DFT results

Calculations on Na substituting for Ta in anosovite-type Ta3N5 (on the 4c site with 6 N neighbours at a mean 2.08 Å, with chemical potentials relative to the elements of -0.72 eV for Na and -1.68 eV for Ta) with r2SCAN with HSE06 band edges (remark: not converged with the cell's size; not checked against measurements) yield an E_form at the VBM (q = -1) of 7.51 eV.
With r2SCAN with HSE06 band edges, we obtain for a Zn interstitial defect in Al7InN8 [Cm, monoclinic] (an ordered alloy, with chemical potentials relative to the elements of -0.03 eV for Zn) (remark: a lower state may be missing; not checked against measurements) an E_form at the VBM (q = +2) of -0.42 eV, an E_form at the VBM (q = 0) of 7.03 eV and a defect formation enthalpy with the Fermi energy at midgap of 4.11 eV.
Calculations on Si on O's site in ferroelectric LiTaO3 [R3c] (in the growth that favours it most, with chemical potentials relative to the elements of -0.76 eV for Si and -4.2 eV for O) with r2SCAN with HSE06 band edges (remark: an unsure finite-size correction; not checked against measurements) yield an E_form at the VBM (q = +6) of -19.53 eV, an E_form at the VBM (q = +5) of -15.24 eV and a defect formation enthalpy with the Fermi energy at midgap of -3.22 eV.
With r2SCAN with HSE06 band edges, we obtain for P substituting for B in Al7BN8 [Cm, monoclinic] (an ordered alloy, in the growth that favours it most, with chemical potentials relative to the elements of 0 eV for P and -1.72 eV for B) (remark: the host itself is unstable; the chemical potentials are unsure; not checked against measurements) an E_form at the VBM (q = +2) of -6.06 eV, an E_form at the VBM (q = 0) of 0.82 eV, an E_form at the VBM (q = -1) of 5.12 eV, an E_form at the VBM (q = -2) of 9.08 eV and a defect formation enthalpy with the Fermi energy at midgap of -0.97 eV.